DFT results

According to DFT (r2SCAN), an In atom (bonded to 6 O; 3.79 Å from the defect) at an O vacancy holding two H (charge 0; as two H on metals; the missing O was bonded to 2 In and 1 Zn; nearest metals Zn at 1.9 Å, In at 2.2 Å, In at 2.4 Å, Zn at 3.2 Å and In at 3.4 Å) in amorphous oxide of In and Zn in the atomic ratio 5:1 (remark: not checked against measurements; a learned potential made the glass; the structure isn't a minimum in HSE06; with the core hole its sign may differ) has an initial-state indium 1s core-electron binding energy minus its mean value in the film without defects of -0.12 eV and a ΔEB(In 1s, initial state) with respect to the same site in the defect-free cell of -0.03 eV.